crystal & symmetry & functional & result & observed \\
\hline
half-Heusler TiNiSn & - & r2SCAN meta-GGA & distance to the convex hull 0.0 meV per atom; cohesive energy (E_coh) 4.78 eV/atom; crystal density 7.27 g/cc; formation energy per atom including spin-orbit coupling -0.581 eV/atom & density = 7.14 g/cm³ (AgAsMg type, powder, X-ray density) \\
NiMnV2O7 & C2 & r2SCAN+U & conduction-band effective mass at 16° from the c axis 2.7 m_0; conduction-band effective mass 16° off the bc-plane normal 4.8 m_0; electron effective mass along [010] 7.3 m_0 & - \\